Computed values

Formula; Method; Remark; Binding energy [meV/Å²]; Spacing [Å]; Interface dipole [eV]
PtTeS/molybdenum ditelluride bilayer; r2SCAN+rVV10; unreliable, as it has next to no gap; 17.3; 3.47; 0.490
molybdenum ditelluride/hafnium nitride chloride bilayer; r2SCAN+rVV10; -; 14.3; 3.63; 0.110
germanium diiodide/phosphorene bilayer; r2SCAN+rVV10; -; 13.8; 3.63; -0.0991
bismuth oxybromide/SiH bilayer; r2SCAN+rVV10; -; 7.67; 2.77; -0.152
MoTe2 on HfSe2; r2SCAN+rVV10; -; 15.7; 3.65; -0.125
zirconium disulfide/WSi2N4 bilayer; r2SCAN+rVV10; unreliable, as it has next to no gap; 16.8; 3.29; 0.121
BiTeCl on WSe2; r2SCAN+rVV10; unreliable, as it has next to no gap; 12.4; 3.40; 0.0524
PtSSe/tungsten sulfoselenide bilayer; r2SCAN+rVV10; -; 16.1; 3.45; -0.0157
zirconium nitride bromide/mercuric iodide bilayer; r2SCAN+rVV10; -; 9.59; 3.63; -0.0344
WSTe on ZrS2; r2SCAN+rVV10; unreliable, as it has next to no gap; 16.9; 3.58; -0.683
In2Se3-tet/gallium(II) sulfide bilayer; r2SCAN+rVV10; -; 11.9; 3.54; 0.0276
molybdenum diselenide/indium monoselenide bilayer; r2SCAN+rVV10; -; 14.2; 3.52; -0.0168
bismuth tellurobromide/tin disulfide bilayer; r2SCAN+rVV10; -; 10.5; 3.39; -0.0200
TiNBr on In2Se3-oct; r2SCAN+rVV10; -; 11.2; 3.48; -0.0420
WSSe/HfSSe bilayer; r2SCAN+rVV10; -; 15.9; 3.52; -0.0737